Computed values

With r2SCAN+rVV10, we obtain for gallium on the aluminum site in NbCo3Al2 in P4/mmm (1 of 8 replaced) a D(E) averaged from about 0.4 eV below to about 0.4 eV above EF of 0.517 states/eV per atom.
With GGA-PBEsol, we obtain for Sc4NS(010) surface in C2/m (8.4 Å thick) a D(E) averaged from about 0.2 eV below to about 0.2 eV above EF of 1.007 states/eV per atom.